We ran PBE+D3(BJ) on ZrSnS4 in P-3m1 and found that its frequency of the lowest Γ-point optical mode (negative values denote imaginary frequencies) is 30.24 cm-1. We ran PET-MAD-S 1.6 (machine-learned potential) on Ga2CS in P3m1, no. 156 ((10-10)-plane biaxial strain: +2.4%) and found that its frequency of the lowest Γ-point optical mode (negative values denote imaginary frequencies) is 109.4 cm-1. We ran rev-vdW-DF2 on hexagonal BN (under uniaxial strain of -1.5% in the [0001] direction) and found that its frequency of the lowest Γ-point optical mode (negative values denote imaginary frequencies) is 38.89 cm-1. When AlBN2 in P3m1, no. 156 ((0001)-plane biaxial strain: +1.5%) is calculated with DFT-PBEsol, the frequency of the lowest Γ-point optical mode (negative values denote imaginary frequencies) is 301.7 cm-1 and the average high-frequency dielectric constant is 4.946. We ran DFT-r2SCAN on BiNbO4 in P-1 and found that its frequency of the lowest Γ-point optical mode (negative values denote imaginary frequencies) is 48.43 cm-1, its average high-frequency dielectric constant is 5.740 and its directionally averaged long-wavelength refractive index is 2.396. When Si2CGe in P-4m2, no. 115 ((001)-plane biaxial strain: -1%) is calculated with PBE+D3(BJ), the frequency of the lowest Γ-point optical mode (negative values denote imaginary frequencies) is 138.6 cm-1. We ran DFT-PBEsol on GeSi3 in Pm and found that its frequency of the lowest Γ-point optical mode (negative values denote imaginary frequencies) is 73.91 cm-1. We ran PET-OMat-S (machine-learned potential) on Hf2GeSiO8 in Cmm2, no. 35 and found that its frequency of the lowest Γ-point optical mode (negative values denote imaginary frequencies) is 76.81 cm-1. When anti-NiAs-type NbN is calculated with DFT-PBE, the frequency of the lowest Γ-point optical mode (negative values denote imaginary frequencies) is 165.2 cm-1. We ran DFT (LDA) on AlBNP in P3m1, no. 156 and found that its frequency of the lowest Γ-point optical mode (negative values denote imaginary frequencies) is 180.0 cm-1. We ran PET-MAD-S 1.6 (machine-learned potential) on Ge2BiSb3S8 in C222 and found that its frequency of the lowest Γ-point optical mode (negative values denote imaginary frequencies) is -204.1 cm-1. When AgInAsCl in P3m1, no. 156 ((0001)-plane biaxial strain: -2%) is calculated with DFT-r2SCAN, the frequency of the lowest Γ-point optical mode (negative values denote imaginary frequencies) is 23.84 cm-1.